crystal	space group	system	theory	remark	result
α-alumina	R$\bar{3}$c, #167	complex of H in an interstitial position and the Al vacancy, charge 0, spin 1, about C1 symmetry	r2SCAN on HSE06 geometries	the ground state is unsure	spin population summed over all Al atoms -0.03 electrons; spin population summed over all H atoms 0.00 electrons; spin population summed over all O atoms 2.03 electrons
wurtzite aluminum nitride	-	P substituting for Al, charge +1, spin 1/2, about Cs symmetry	r2SCAN on HSE06 geometries	this charge is never the stable one	spin population summed over all Al atoms 0.21 electrons; spin population summed over all N atoms 0.42 electrons; spin population summed over all P atoms 0.37 electrons